The (100) surface of Mn2CoGe (space group I-4m2) was studied in r²SCAN, where its WF equals 4.4 eV.
Sc2PbO2 (space group I4/mmm, #139) was studied in r²SCAN, where its calculated band gap E_g equals 0.0 eV.